Calculated properties

Within Tersoff (force field), rhombohedral SiGe (R-3m) (+1% equibiaxial strain in (11-20)) is found to have a lowest optical-branch frequency at the BZ center (negative for an imaginary mode) of 84.35 1/cm.
orthorhombic RbAuH2I4 (I222) was studied in HSE06 hybrid DFT, where its formation enthalpy equals -0.47 eV atom⁻¹.